Task: estimate the PW6B95-D3(BJ)//ωB97X-D3(BJ) result for the reactant complex of the gas-phase reaction Si(OCH3)3(CH2CH2CH3) + cyclo[NHSiH2NHSiH2] → Si(OCH3)2(CH2CH2CH3)(NHSiH2NHSiH2OCH3) (singlet; second reactant: a molecular model of a silazane ring of two Si; surface modeled: silicon nitride) (remark: not checked against measurements; a structure keeps a stray imaginary mode).
Answer: enthalpy minus the summed enthalpies of the isolated reactants, all at 298 K -29.0 kJ mol⁻¹

Task: estimate the r2SCAN-D4//ωB97X-D3(BJ) result for an intermediate of the gas-phase reaction MoH2Cp2 + Si(CH3)(OSiH3)3 → MoH2(CH3)Cp + Si(OSiH3)3(cyclo[CHCHCHCHCH]) (singlet, whose only reacting bonds are the old Mo-C and the new Mo-C; second reactant: a molecular model of a methyl; surface modeled: a low-k organosilicate) (remark: not checked against measurements).
Answer: enthalpy minus the summed enthalpies of the isolated reactants, all at 298 K 170.0 kJ mol⁻¹

Task: estimate the ωB97M-V//ωB97X-D3(BJ) result for the reactant complex of the gas-phase oxidative addition IrCp + CH3CH2I → Ir(C2H5)CpI (triplet) (remark: not checked against measurements; strong spin-orbit coupling is left out).
Answer: enthalpy minus the summed enthalpies of the isolated reactants, all at 298 K -143.9 kJ mol⁻¹

Task: estimate the r2SCAN-D4//ωB97X-D3(BJ) result for the pre-reactive complex for the protonolysis reaction Ga(CH3O)2F + CH3OH → Ga(CH3O)3 + HF in the gas phase (singlet) (remark: not checked against measurements).
Answer: enthalpy minus the summed enthalpies of the isolated reactants, all at 298 K -89.7 kJ mol⁻¹

Q: What does PBE0-D3(BJ)//ωB97X-D3(BJ) give for the reactant complex of the gas-phase protolysis Nb((CH3)3CN)(N(CH3)2)3 + CH3OH → Nb((CH3)3CN)(N(CH3)2)2(CH3O) + HN(CH3)2 (singlet) (remark: not checked against measurements)?
A: The enthalpy minus the summed enthalpies of the isolated reactants, all at 298 K is -30.4 kJ mol⁻¹.

Task: estimate the r2SCAN-D4//ωB97X-D3(BJ) result for the reactant complex of the gas-phase abstraction Ru(cymene)(chd) + OH → Ru(cyclo[CH2CHCHCHCHCH])(cymene) + H2O (doublet; chd: 1,3-cyclohexadiene, cymene: p-cymene) (remark: not checked against measurements).
Answer: enthalpy minus the summed enthalpies of the isolated reactants, all at 298 K -160.6 kJ mol⁻¹

Q: What does r2SCAN-D4//ωB97X-D3(BJ) give for the reactant adduct in the vapor-phase ligand-exchange step MoO2I2 + Al(C2H5)3 → MoO2(C2H5)I + Al(C2H5)2I (singlet) (remark: not checked against measurements)?
A: The enthalpy minus the summed enthalpies of the isolated reactants, all at 298 K is -66.6 kJ mol⁻¹.

Q: What does PW6B95-D3(BJ)//ωB97X-D3(BJ) give for the reactant complex of the gas-phase oxidative addition Cu(hfac) + NH3 → CuH(hfac)(NH2) (singlet; hfac: hexafluoroacetylacetonate) (remark: not checked against measurements)?
A: The enthalpy minus the summed enthalpies of the isolated reactants, all at 298 K is -126.2 kJ mol⁻¹.

Task: estimate the PBE0-D3(BJ)//ωB97X-D3(BJ) result for the reactant adduct in the vapor-phase ligand-exchange step TaH(CH3O)4 + AlH3 → TaH2(CH3O)3 + AlH2(CH3O) (singlet) (remark: not checked against measurements).
Answer: enthalpy minus the summed enthalpies of the isolated reactants, all at 298 K -140.5 kJ mol⁻¹

Task: estimate the r2SCAN-D4//ωB97X-D3(BJ) result for the product complex of the gas-phase protolysis SiF(NH2)3 + NH3 → Si(NH2)4 + HF (singlet) (remark: not checked against measurements).
Answer: enthalpy minus the summed enthalpies of the isolated reactants, all at 298 K 41.0 kJ mol⁻¹

Q: What does PBE0-D3(BJ)//ωB97X-D3(BJ) give for the reactant complex of the gas-phase protolysis MoI4 + HCOOH → Mo(HCOO)I3 + HI (triplet) (remark: not checked against measurements)?
A: The enthalpy minus the summed enthalpies of the isolated reactants, all at 298 K is -45.8 kJ mol⁻¹.

Task: estimate the r2SCAN-D4//ωB97X-D3(BJ) result for the product complex (PC) for RhClI2 + HI → RhI3 + HCl (protolysis, gas phase) (singlet) (remark: not checked against measurements; a ground state's spin is unsure).
Answer: enthalpy minus the summed enthalpies of the isolated reactants, all at 298 K -88.0 kJ mol⁻¹